{"formula": "rhombohedral Br6 Hf1 Ni1", "sg": "R3", "case": "temperature: 300", "xc": "Boltzmann equation in PET-OMat, on a structure that the potential relaxed and DFT didn't", "mean width of the phonons, as a share of their frequency, at 300 K by the Boltzmann equation in a learned potential [%]": 5.09, "share of the lattice thermal conductivity that is tunnelling between modes at 300 K by the Boltzmann equation in a learned potential [%]": 7.27, "share of the heat-carrying phonons' scattering that is by four-phonon collisions at 300 K by the Boltzmann equation in a learned potential [%]": 11.3, "free path beyond which half of the heat is carried at 300 K by the Boltzmann equation in a learned potential [nm]": 30.7}
{"formula": "Mn13Fe2", "sg": "P-1", "case": "(01-1) surface", "xc": "r²SCAN", "work function [eV]": 3.98}
{"formula": "CsTiVF6", "sg": "Imma", "xc": "HSE06, on the structure from r2SCAN+U", "electronic permittivity": 2.34}
{"formula": "orthorhombic N1 Zn1 Zr3", "sg": "Cmcm", "xc": "r2SCAN+rVV10", "width of the hyperbolic range of photon energy [eV]": 0.00, "chroma C*": 7, "lightness L*": 77, "redness a*": 0.00, "yellowness b*": 7, "least plasma energy over polarisations [eV]": 1.86}
{"formula": "V8AlC4", "sg": "C2/m", "xc": "r²SCAN", "shear modulus [GPa]": 92, "Young's modulus [GPa]": 243}
{"formula": "wurtzite BeTe", "sg": "P63mc", "xc": "G0W0 from r2SCAN, with spin-orbit coupling where it matters, averaged at 300 K, over all directions", "mean hole mass by G0W0 [mₑ]": 0.364}
{"formula": "orthorhombic O5 Ti1 Y2", "sg": "Cmc21", "xc": "HSE", "computed band gap [eV]": 5.09}
{"formula": "MgTeO4", "sg": "P21/c", "case": "temperature: 900, bands: hse06, carriers: holes, doping: 19", "xc": "AMSET without the carriers' screening of phonons (r2SCAN's bands fitted to HSE06's, with spin-orbit coupling)", "Seebeck coefficient with 10¹⁹ holes per cm³ at 900 K by AMSET [μV/K]": 511, "peak power factor with holes at 900 K by AMSET [μW/(cm K²)]": 2.0, "peak power factor with holes at 900 K by AMSET along the best axis [μW/(cm K²)]": 3.8, "ratio of the best axis's peak power factor with holes at 900 K by AMSET to the worst axis's at that doping": 4.6, "peak figure of merit with holes at 900 K for an assumed lattice": 0.16}
{"formula": "monoclinic Sb3 Se6 Y1", "sg": "P21/m", "case": "(20-1) face", "xc": "r2SCAN+rVV10", "remark": "perhaps lowered by a distortion", "surface energy [J/m2]": 0.36}
{"formula": "AlSb", "sg": "F-43m", "case": "temperature: 300", "xc": "HSE", "lattice thermal conductivity in its best direction at 300 K by the Boltzmann equation in HSE06 [W/(m K)]": 60.61, "mean lattice thermal conductivity with one isotope of each element at 300 K by the Boltzmann equation in HSE06 [W/(m K)]": 63.87, "share of the heat-carrying phonons' scattering that is by four-phonon collisions at 300 K by the Boltzmann equation in HSE06 [%]": 22.7, "free path beyond which half of the heat is carried at 300 K by the Boltzmann equation in HSE06 [nm]": 340.2, "lattice thermal conductivity along a at 300 K by the Boltzmann equation in HSE06 [W/(m K)]": 60.61, "lattice thermal conductivity along b at 300 K by the Boltzmann equation in HSE06 [W/(m K)]": 60.61, "expt.": "thermal conductivity 57 W/(m K) (zincblende, 298 K)"}
{"formula": "NdNiGe2", "sg": "Cmcm", "xc": "r²SCAN", "mean ε2 of the transitions between bands from 800 to 2500 nm": 23.7, "mean absorption of a small sphere in water from 700 to 1350 nm [μm² per μm³]": 6.7, "mean absorption of a small sphere in water from 400 to 700 nm [μm² per μm³]": 15.2}
{"formula": "ScCoGe", "sg": "Pnma", "case": "(112) surface, no spin", "xc": "GGA-PBEsol", "surface energy [J/m2]": 1.88}